Simulation summary

K3Tl(SO4)2 (P-3m1)
functional: r2SCAN meta-GGA
distance between the nearest sulfur and oxygen atoms: 1.47 Å
distance between the nearest potassium and oxygen atoms: 2.54 Å
distance between the nearest thallium and oxygen atoms: 2.76 Å